Simulation summary

With DFT (r2SCAN), we obtain for Au9CuAg2 in Cmmm a formation energy per atom of -0.02 eV atom⁻¹.
With BLYP+D3(BJ), we obtain for Sr3Sn2GeF18 in R32 (remark: doubtful: it includes the strain energy of another functional's geometry) a formation energy per atom of -3.10 eV atom⁻¹.
With PET-MAD-S 1.6+D3(BJ) (machine-learned potential), we obtain for FrAgSnCl5F in P1 (remark: doubtful: it relaxed to a cell whose proportions differ from the given one's by over 8%) a formation energy per atom of -1.56 eV atom⁻¹.
Calculations on KSrBr3 in R-3 with rVV10 (remark: doubtful: it includes the strain energy of another functional's geometry) yield a formation energy per atom of -2.23 eV atom⁻¹.
With DFT (r2SCAN), we obtain for Bi2InS4I in C2/m a formation energy per atom of -0.59 eV atom⁻¹.
With DFT (r2SCAN), we obtain for YPdAs2 in P4/nmm a formation energy per atom of -0.98 eV atom⁻¹.
With SevenNet-l3i5 (machine-learned potential), we obtain for In6AlAs6Sb in R3m a formation energy per atom of -0.22 eV atom⁻¹.
With PET-MAD-S 1.6 (machine-learned potential), we obtain for Y3AlN in Cmcm a formation energy per atom of -0.98 eV atom⁻¹.
Calculations on Ba2Mg6In in C2/m with r2SCAN+D3(BJ) yield a formation energy per atom of -0.13 eV atom⁻¹.
With DFT-LDA, we obtain for AuAg2In in I4/mmm (remark: doubtful: it includes the strain energy of another functional's geometry) a formation energy per atom of -0.10 eV atom⁻¹.
With r2SCAN+D3(BJ), we obtain for BiSb5Se9 in P31m a formation energy per atom of -0.30 eV atom⁻¹.
Calculations on NiCuAl3 in R3m with DFT (PBEsol) yield a formation energy per atom of -0.23 eV atom⁻¹.